{"compound": "bare (110) face of tungsten", "system": "reaction HBpin → C6H12BO2* + H* (by C-H scission; HBpin = pinacolborane), 1.13 nm² periodic slab, gas held at 10 Pa", "method": "transition-state theory on r²SCAN+rVV10", "remark": "this method missed its lab check on sticking probabilities; with estimated vibrations", "log10 of the site-normalised net rate (s⁻¹) at 150 °C, parallel reactions not considered": 4.4, "log10 of the site-normalised net rate (s⁻¹) at 250 °C, parallel reactions not considered": 4.3, "log10 of the site-normalised net rate (s⁻¹) at 350 °C, parallel reactions not considered": 4.3, "log10 of the site-normalised net rate (s⁻¹) at 450 °C, parallel reactions not considered": 4.2}
{"compound": "amorphous Si3N4 with 4.3×10¹⁴ cm⁻² NH2 and 4.3×10¹⁴ cm⁻² NH", "system": "reaction N-H* + Hf(NMe2)4 → N-Hf(NMe2)3* + HNMe2 (Hf(NMe2)4 = tetrakis(dimethylamido)hafnium) at a full inhibitor layer of 2,2,6,6-tetramethyl-3,5-heptanedione (enol) (bound by Hthd + NH2* → C11H19O2* + NH3; 1.7 per nm²), less one molecule per cell,, 1.16 nm² periodic slab, gas held at 10 Pa", "method": "transition-state theory on r²SCAN+rVV10", "remark": "not checked against measurements; its edge-sharing tetrahedra may be unusually reactive; one patch of a glass that a learned potential made; the reference layer relaxed to a lower form; the slab has a lower form; with estimated vibrations", "log10 of the site-normalised net rate (s⁻¹) at 150 °C, parallel reactions not considered": -8.0, "log10 of the site-normalised net rate (s⁻¹) at 250 °C, parallel reactions not considered": -7.9, "log10 of the site-normalised net rate (s⁻¹) at 350 °C, parallel reactions not considered": -7.9}
{"compound": "a-HfO2 with a surface OH coverage of 6.7 per nm²", "system": "reaction O-H* + Hf(NEtMe)4 → O-Hf(NEtMe)3* + HNEtMe (Hf(NEtMe)4 = tetrakis(ethylmethylamido)hafnium) at a full inhibitor layer of trimethoxy(propyl)silane (bound by Si(nPr)(OMe)3 + H* → SiC5H13O2* + CH4O; 2.5 per nm²), less one molecule per cell,, 1.19 nm² periodic slab, gas held at 10 Pa", "method": "transition-state theory on rev-vdW-DF2//r²SCAN+rVV10", "remark": "not checked against measurements; crowded by its periodic images; one patch of a glass that a learned potential made; with estimated vibrations", "log10 of the site-normalised net rate (s⁻¹) at 150 °C, parallel reactions not considered": -13.7, "log10 of the site-normalised net rate (s⁻¹) at 250 °C, parallel reactions not considered": -12.3, "log10 of the site-normalised net rate (s⁻¹) at 350 °C, parallel reactions not considered": -11.4}
{"compound": "a-SiO2 with a surface OH coverage of 4.1 per nm²", "system": "reaction O-H* + Mo(cht)(CO)3 → O-Mo(CO)3(cht·H)* (Mo(cht)(CO)3 = tricarbonyl(cycloheptatriene)molybdenum) at a full inhibitor layer of butylphosphonic acid (bound by BuPO3H2 + OH* → PC4H10O3* + H2O; 3.4 per nm²), 1.45 nm² periodic slab, gas held at 10 Pa", "method": "transition-state theory on r²SCAN+rVV10", "remark": "not checked against measurements; an unconfirmed saddle; one patch of a glass that a learned potential made; the product can fall back, so it assumes a further step that takes 1 s; the slab has a lower form; with estimated vibrations", "log10 of the site-normalised net rate (s⁻¹) at 150 °C, parallel reactions not considered": -28.3, "log10 of the site-normalised net rate (s⁻¹) at 250 °C, parallel reactions not considered": -25.6, "log10 of the site-normalised net rate (s⁻¹) at 350 °C, parallel reactions not considered": -23.8}
{"compound": "bare (0001) face of ruthenium", "system": "reaction [C6H17NSi2]H* + Ru(EtCp)2 → [C6H17NSi2]Ru(EtCp)* + EtCpH (Ru(EtCp)2 = bis(ethylcyclopentadienyl)ruthenium) at a full inhibitor layer of hexamethyldisilazane (bound by SiMe3(NHSiMe3) → Si2C6H18N* + ½ H2; 1.9 per nm²), 1.57 nm² periodic slab, gas held at 10 Pa", "method": "transition-state theory on r²SCAN+rVV10", "remark": "not checked against measurements; with estimated vibrations", "log10 of the site-normalised net rate (s⁻¹) at 150 °C, parallel reactions not considered": -29.4, "log10 of the site-normalised net rate (s⁻¹) at 250 °C, parallel reactions not considered": -23.5, "log10 of the site-normalised net rate (s⁻¹) at 350 °C, parallel reactions not considered": -19.6}
{"compound": "a-Al2O3 with a surface OH coverage of 7.2 per nm²", "system": "reaction O-H* + MoF6 → O-MoF5* + HF at a full inhibitor layer of ethanol (bound by EtOH + OH* → C2H5O* + H2O; 5.4 per nm²), less one molecule per cell,, 1.11 nm² periodic slab, gas held at 10 Pa", "method": "transition-state theory on HSE06-D3(BJ)//r²SCAN+rVV10", "remark": "not checked against measurements; one patch of a glass that a learned potential made; the slab has a lower form; with estimated vibrations", "log10 of the site-normalised net rate (s⁻¹) at 250 °C, parallel reactions not considered": -9.2, "log10 of the site-normalised net rate (s⁻¹) at 400 °C, parallel reactions not considered": -7.4, "log10 of the site-normalised net rate (s⁻¹) at 550 °C, parallel reactions not considered": -6.3}
{"compound": "bare (111) face of copper", "system": "reaction Ti(NMe2)4 → C8H23N4Ti* + H* (by C-H scission; Ti(NMe2)4 = tetrakis(dimethylamido)titanium), 0.88 nm² periodic slab, gas held at 10 Pa", "method": "transition-state theory on optB88-vdW//r²SCAN+rVV10", "remark": "r2SCAN+rVV10 missed its lab check on sticking probabilities; assumes that the H is carried off; crowded by its periodic images; with estimated vibrations", "log10 of the site-normalised net rate (s⁻¹) at 150 °C, parallel reactions not considered": -0.2, "log10 of the site-normalised net rate (s⁻¹) at 250 °C, parallel reactions not considered": -1.0, "log10 of the site-normalised net rate (s⁻¹) at 350 °C, parallel reactions not considered": -1.4, "log10 of the site-normalised net rate (s⁻¹) at 450 °C, parallel reactions not considered": -1.8}
{"compound": "bare TiN(100)", "system": "reaction [C4H9S]* + ZrCl4 → Cl* + [C4H9S]ZrCl3* at a full inhibitor layer of butanethiol (bound by BuSH → C4H9S* + ½ H2; 5.6 per nm²), less one molecule per cell,, 1.78 nm² cell, gas at 10 Pa", "method": "transition-state theory on r²SCAN+rVV10", "remark": "not checked against measurements; from a constrained structure, not a true saddle; in the adsorbed product the ligand only bridges to the surface; its electronic state is in doubt; other bonds change too; the reference layer relaxed to a lower form; with estimated vibrations", "log10 of the site-normalised net rate (s⁻¹) at 150 °C, parallel reactions not considered": -10.0, "log10 of the site-normalised net rate (s⁻¹) at 250 °C, parallel reactions not considered": -8.4, "log10 of the site-normalised net rate (s⁻¹) at 350 °C, parallel reactions not considered": -7.2}